Within r2SCAN on HSE06 geometries, the complex formed by silicon-site vanadium and carbon-site chlorine in 4H-silicon carbide (4H polytype, charge +2, spin 1, on the quasi-cubic site of C and the quasi-cubic site of Si, about C3v symmetry, nucleus: Si with 4 C at 1.89 to 1.96 Å, 4.37 Å from the atom with the most spin) is found to have a net spin on the atom (in its Voronoi cell) of -0.002 electrons.
Within DD-PBE0 on HSE06 geometries, an iridium interstitial defect in α-quartz silica in P3$_{2}$21 (charge 0, spin 1/2, about C1 symmetry, nucleus: Ir with 2 O at 1.97 to 2.11 Å and 1 Si at 2.25 Å, part of the defect and with the most spin) is found to have a net spin on the atom (in its Voronoi cell) of 0.910 electrons.
Within DD-PBE0 on HSE06 geometries, P on Si's site next to a vacancy of O in HfSiO4 in I41/amd (charge 0, spin 1/2, about Cs symmetry, nucleus: Si with 4 O at 1.63 Å, 7.21 Å from the atom with the most spin) (remark: this charge is never the stable one) is found to have a net spin on the atom (in its Voronoi cell) of 0.002 electrons.
Sb on Sn's site next to a vacancy of Sn in rutile SnO2 in P42/mnm (charge -2, spin 1/2, about C1 symmetry, nucleus: Sb with 6 O at 1.88 to 2.07 Å, part of the defect, 5.11 Å from the atom with the most spin) was studied in PBEsol on HSE06 geometries (remark: not fully relaxed), where its net spin on the atom (in its Voronoi cell) equals 0.000 electrons.
Gallium-site iron in beta-gallium oxide in C2/m (charge -1, spin 2, on the Ga site with 6 O at a mean 2.00 Å, about Cs symmetry, nucleus: Fe with 6 O at 2.01 to 2.22 Å, part of the defect and with the most spin) was studied in PBEsol on HSE06 geometries, where its net spin on the atom (in its Voronoi cell) equals 3.698 electrons.
Within PBEsol on HSE06 geometries, C on O's site next to Ga on Hf's site in HfZrO4 in Pc (polar orthorhombic phase, Hf and Zr in alternate (001) planes, charge 0, spin 1/2, on the O site with 2 Hf and 1 Zr at a mean 2.11 Å, about C1 symmetry, nucleus: Hf with 7 O at 2.09 to 2.29 Å, 3.06 Å from the atom with the most spin) (remark: this charge is never the stable one) is found to have a net spin on the atom (in its Voronoi cell) of 0.010 electrons.
Titanium-site nickel in anatase titanium dioxide (charge +1, spin 1/2, about Cs symmetry, nucleus: Ni with 6 O at 1.84 to 1.88 Å, part of the defect, 1.84 Å from the atom with the most spin) was studied in HSE06 (remark: a lower, rearranged state exists), where its net spin on the atom (in its Voronoi cell) equals -0.022 electrons, its net s spin on the atom (in its PAW sphere) equals -0.003 electrons, its net p spin on the atom (in its PAW sphere) equals -0.005 electrons and its net d spin on the atom (in its PAW sphere) equals -0.018 electrons.
S on Si's site next to interstitial H in diamond cubic Si in Fd-3m (charge 0, spin 1/2, about C3v symmetry, nucleus: Si with 4 Si at 2.36 to 2.37 Å, 5.91 Å from the atom with the most spin, mean of 6 alike) was studied in r2SCAN on HSE06 geometries (remark: the cell is far too small for this state), where its net spin on the atom (in its Voronoi cell) equals 0.009 electrons.
Silicon-site phosphorus in zircon-type ZrSiO$_{4}$ (charge -2, spin 1/2, about C1 symmetry, nucleus: P with 3 O at 1.65 to 1.83 Å and 1 Si at 2.45 Å, part of the defect and with the most spin) was studied in PBEsol on HSE06 geometries (remark: this charge is never the stable one), where its net spin on the atom (in its Voronoi cell) equals 0.420 electrons.
Interstitial Mn in zinc-blende SiGe in F-43m (an ordered alloy, charge 0, spin 3/2, about C3v symmetry, nucleus: Ge with 4 Si at 2.38 to 2.40 Å, 4.9 Å from the atom with the most spin) was studied in DD-PBE0 on HSE06 geometries (remark: the ground state is unsure), where its net spin on the atom (in its Voronoi cell) equals 0.017 electrons.
Substitutional tungsten in diamond-cubic germanium (at the measured lattice, charge -1, spin 1/2, about D2d symmetry, nucleus: W with 4 Ge at 2.44 to 2.45 Å, part of the defect and with the most spin) was studied in DD-PBE0 on HSE06 geometries, where its net spin on the atom (in its Voronoi cell) equals 0.803 electrons.
Within DD-PBE0 on HSE06 geometries, Si on Hf's site next to Y on Hf's site in HfO2 in Pca21 (charge 0, spin 1/2, about C1 symmetry, nucleus: Hf with 7 O at 1.99 to 2.24 Å, 1.99 Å from the atom with the most spin) (remark: a lower, rearranged state exists; the electron may be partly the host's own) is found to have a net spin on the atom (in its Voronoi cell) of -0.014 electrons.
Within r2SCAN on HSE06 geometries, nitrogen-site antimony in wurtzite aluminum nitride in P6$_{3}$mc (charge +2, spin 1, about Cs symmetry, nucleus: Al with 4 N at 1.84 to 1.95 Å and 1 Al at 2.58 Å, 4.68 Å from the atom with the most spin, mean of 2 alike) is found to have a net spin on the atom (in its Voronoi cell) of 0.011 electrons.
Within HSE06, the complex formed by an yttrium monovacancy and an oxygen monovacancy in C-type yttrium oxide (charge -2, spin 1/2, on the Y site with 6 O at a mean 2.28 Å, about C1 symmetry, nucleus: Y with 5 O at 2.20 to 2.35 Å, with the most spin) is found to have a net spin on the atom (in its Voronoi cell) of 0.282 electrons, a net s spin on the atom (in its PAW sphere) of 0.020 electrons, a net p spin on the atom (in its PAW sphere) of 0.041 electrons, a net d spin on the atom (in its PAW sphere) of 0.075 electrons and a net f spin on the atom (in its PAW sphere) of 0.002 electrons.
The complex formed by a phosphorus monovacancy and phosphorus-site nitrogen in zincblende indium phosphide in F$\bar{4}$3m (charge 0, spin 1/2, about C1 symmetry, nucleus: In with 3 P at 2.58 to 2.66 Å and 1 In at 3.24 Å, 4.24 Å from the atom with the most spin) was studied in HSE06 (remark: this charge is never the stable one), where its net spin on the atom (in its Voronoi cell) equals 0.078 electrons, its net s spin on the atom (in its PAW sphere) equals 0.031 electrons, its net p spin on the atom (in its PAW sphere) equals 0.035 electrons and its net d spin on the atom (in its PAW sphere) equals 0.002 electrons.
Within DD-PBE0 on HSE06 geometries, zirconium-site chromium in monoclinic zirconia (charge -2, spin 2, about C1 symmetry, nucleus: Zr with 7 O at 2.05 to 2.32 Å, 3.52 Å from the atom with the most spin) is found to have a net spin on the atom (in its Voronoi cell) of 0.007 electrons.
Sc on Mg's site next to Ti on Mg's site in MgO in Fm-3m (charge +1, spin 1, about C2v symmetry, nucleus: Ti with 6 O at 2.13 to 2.16 Å, part of the defect and with the most spin) was studied in PBEsol on HSE06 geometries, where its net spin on the atom (in its Voronoi cell) equals 1.406 electrons.
Within DD-PBE0 on HSE06 geometries, the complex formed by silicon-site titanium and a silicon-on-nitrogen antisite defect in β-silicon nitride in P6$_{3}$/m (charge +3, spin 1, on the N site with 3 Si at a mean 1.74 Å, about Cs symmetry, nucleus: Ti with 6 N at 2.47 to 2.61 Å and 3 Si at 2.71 to 2.80 Å, part of the defect and with the most spin) is found to have a net spin on the atom (in its Voronoi cell) of 1.729 electrons.
Within PBEsol on HSE06 geometries, the complex formed by gallium-site zinc and phosphorus-site oxygen in zincblende gallium phosphide in F$\bar{4}$3m (charge -1, spin 1/2, about Cs symmetry, nucleus: P with 4 Ga at 2.35 to 2.38 Å, 2.38 Å from the atom with the most spin, mean of 2 alike) (remark: this charge is never the stable one) is found to have a net spin on the atom (in its Voronoi cell) of 0.054 electrons.
Within r2SCAN on HSE06 geometries, the complex formed by an oxygen monovacancy and lanthanum-site yttrium in hexagonal lanthanum oxide (charge +1, spin 1/2, on the O site with 6 La at a mean 2.73 Å, about Cs symmetry, nucleus: La with 6 O at 2.30 to 2.72 Å, with the most spin, mean of 2 alike) is found to have a net spin on the atom (in its Voronoi cell) of 0.127 electrons.
Within r2SCAN on HSE06 geometries, a tungsten interstitial defect in wurtzite gallium nitride in P6$_{3}$mc (charge +1, spin 1/2, about Cs symmetry, nucleus: Ga with 4 N at 1.93 to 1.96 Å, 4.01 Å from the atom with the most spin, mean of 2 alike) is found to have a net spin on the atom (in its Voronoi cell) of 0.002 electrons.